Calculated properties

Formula  Symmetry  Case  Theory  Remark  Result
amorphous In-Ga-O with In:Ga = 3:1  -  O atom (bonded to 2 In and 1 Ga; 3.56 Å from the defect) at interstitial H (charge -1; as H on metal; nearest metals Ga at 1.6 Å, In at 2.4 Å, In at 3.1 Å, In at 3.3 Å and Ga at 3.6 Å)  r2SCAN  such values missed their lab check; a learned potential made the glass; usually not the lowest form at this charge; includes a lasting rearrangement of the glass  ¹⁷O quadrupolar coupling constant C_Q 5.50 MHz; asymmetry ηQ of the quadrupole coupling tensor 0.20
self-trapped holes (a peroxide at charge +2) in amorphous In-Zn oxide (In:Zn = 5:1)  -  on atoms within a few Å of an O site at the top of the valence band, originally bonded to In at 2.16 Å, In at 2.16 Å, In at 2.25 Å, In at 2.49 Å, Fermi level at the conduction band minimum, against the perfect film  HISS  a learned potential made the glass; not checked against measurements, and a related check on crystals missed; one site in one model  ΔEf (charge +2) 3.08 eV
Al/Ta co-substituted Pca2₁ ZrO2 (Al on 6.25% of cation sites, Ta on 6.25% of cation sites)  -  (001) film at 0% biaxial strain, one quasi-random Zr28Al2Ta2O64 cell, uniform polarization reversal with oxygen crossing the cation planes, through Pbcm  HSE06 on r2SCAN+rVV10 geometries  -  calculated bandgap (at the transition state) 5.18 eV
titanium adatom on gold (111)  -  -  transition-state theory on r2SCAN+rVV10  this method missed its lab check on barriers; the adatom is metastable, as it's lower once it enters or rearranges the surface; the prefactor is assumed, and may be tenfold off  exchange frequency per pathway with a surface atom at 25 °C 5.6e+06 s⁻¹; exchange frequency per pathway with a surface atom at 100 °C 7.8e+07 s⁻¹; exchange frequency per pathway with a surface atom at 250 °C 1.6e+09 s⁻¹; exchange frequency per pathway with a surface atom at 400 °C 8.5e+09 s⁻¹
hydrogen-passivated Si0.5Ge0.5(100)-2×1 surface with a single H bonded to every dimer atom  -  etch step (*Ge)2(*SiH)Ge• + CH2F2(g) → (*Ge)2(*SiH)GeF + CH2F(g) (the dangling bond taking F from CH2F2), 1.22 nm² cell  rev-vdW-DF2//r2SCAN+rVV10  r2SCAN+rVV10 missed its lab check on barriers; one random arrangement of the alloy; semilocal DFT tends to lower or remove radicals' barriers  energy barrier from the adsorbed reactants to the transition state 1.05 eV; E(TS) − E(separated reactants) 0.86 eV; reverse barrier from the adsorbed products 0.63 eV; effective barrier (largest energy rise from an earlier to a later state along the pathway, including desorption) 1.05 eV
the reaction TaI5* → TaI4* + I* on Si-terminated TaSi2(10-12) precovered with 13.8 H per nm²  -  1.53 nm² cell  harmonic transition-state theory on RPBE//rev-vdW-DF2  the surface itself rearranges; the layer rearranges into a higher form than its reference, and a lower one may exist; may be too fast, as any rise to the separated fragments isn't counted  log10 of the reactive uptake coefficient at 300 °C, excluding site blocking by the layer -21.1
alpha-Al2O3  R-3c  Ca_Al-N_O complex, charge +1, spin 1/2, about C1 symmetry, nucleus: N with 1 O at 1.42 Å, 2 Al at 1.88 to 1.90 Å and 1 Ca at 2.40 Å, part of the defect and with the most spin  PBEsol on HSE06 geometries  this charge is never the stable one  ¹⁴N Fermi contact hyperfine constant 21.1 MHz; dipolar hyperfine coupling T of ¹⁴N (A∥ = A_iso + 2T) 29.1 MHz; ¹⁴N nuclear quadrupole coupling constant -6.21 MHz; site spin magnetisation (Voronoi-cell integration) 0.521 electrons
β-Si3N4(0001) with 6.0 NH2 and 6.0 NH per nm²  -  reaction N-Zr(C5H5)(NH2)2* + NH3 → N-Zr(NH2)3* + CpH (co-reactant's ligand exchange; following N-H* + ZrCp(NMe2)3 → N-Zr(C5H5)(NMe2)2* + HNMe2 and then N-Zr(C5H5)(NMe2)2* + NH3 → N-Zr(C5H5)(NH2)(NMe2)* + HNMe2 and then N-Zr(C5H5)(NH2)(NMe2)* + NH3 → N-Zr(C5H5)(NH2)2* + HNMe2; the grafted Zr is bonded to one NH of the surface), 1.50 nm² cell  RPBE//r2SCAN+rVV10  r2SCAN+rVV10 missed its lab check on barriers; a higher saddle may lie on the way  Ea (from the adsorbed state) 1.62 eV; ΔE‡ relative to separated reactants 1.59 eV; reverse barrier from the adsorbed products 0.85 eV
amorphous In-Ga-O with In:Ga = 1:2  -  Ga atom (bonded to 4 O at 1.78 to 1.91 Å), defect-free, quenched sample 8  r2SCAN with semicore states  such values missed their lab check; a learned potential made the glass  ⁷¹Ga quadrupolar coupling constant C_Q 19.7 MHz
NiSi2  Fm-3m  vacancy-mediated Au diffusion, on Si's site, paired with a vacancy of Si  optB86b-vdW on r2SCAN geometries  the same calculation in r2SCAN missed its lab check  Ea for diffusion at constant cv 1.44 eV
cubic Y2O3  -  Al_Y center, charge 0, C2 symmetry  RPBE at r2SCAN's lattice  -  mean Al–O distance (defect Al to 4 O neighbours) 1.886 Å
reduced-density amorphous InGaZnO4 (ρ = 5.24 g cm⁻³)  -  Zn atom (bonded to 5 O; to 4 O without the defect; 2.56 Å from the defect) at interstitial H (charge -1; as a hydroxyl; nearest metals Zn at 2.5 Å, Zn at 2.6 Å, In at 2.8 Å, Ga at 2.9 Å and Zn at 3.1 Å)  r2SCAN  such values missed their lab check; a learned potential made the glass; the structure isn't a minimum in HSE06; metals trap two of the electrons, and in HSE06 such forms are almost never as stable as charge +1  ⁶⁷Zn quadrupole coupling constant (C_Q) 17.9 MHz; asymmetry ηQ of the quadrupole coupling tensor 0.88
zinc blende SiC  -  Mg_Si center, net spin 1 μB at charge -1 and 0 μB at charge -2  HSE06  from an extrapolated curve; such barriers missed their lab check, and real ones can be far lower  classical barrier to hole trapping by the defect in charge state -2, from configuration-coordinate curves 0.69 eV
wurtzite AlN  P6_3mc  Ca_Al-Ga_Al complex, charge 0, spin 1/2, about C1 symmetry, nucleus: Al with 4 N at 1.87 to 1.90 Å, 4.51 Å from the atom with the most spin  DD-PBE0 on HSE06 geometries  rough, as it's sensitive to the k-mesh; the isotropic part lacks core polarization  ²⁷Al isotropic hyperfine coupling constant 3.30 MHz; axial part b of the aluminum-27 hyperfine interaction (A∥ = A_iso + 2b) 1.64 MHz
a-As2Se3  -  reaction As-As + HF → As-F + H-As of one molecule with one As-As bond, at one 2.52 Å bond picked as typical, with the attacked As bonded to 2 Se and 1 As, and the leaving As to 2 Se and 1 As at angles of 93° and 106° to the bond  rev-vdW-DF2 on r2SCAN+rVV10 geometries  not checked against measurements; a learned potential made the glass  energy of the pre-reaction complex relative to the gas-phase molecule and the bare glass -0.04 eV
α-quartz SiO2  -  C_Si-Zr_Si complex, charge -1, spin 1/2, about C1 symmetry, nucleus: Si with 4 O at 1.60 to 1.62 Å, 2.54 Å from the atom with the most spin  HSE06  a lower, rearranged state exists; the isotropic part lacks core polarization  smallest-magnitude principal value of the ²⁹Si hyperfine tensor -20.3 MHz; median-magnitude eigenvalue of A(²⁹Si) -20.4 MHz; ²⁹Si A-tensor eigenvalue of greatest magnitude -26.6 MHz